First-principles data

Zn2Mg2SSe3 (P-421m, #113) by r²SCAN → volume 24 Å³/atom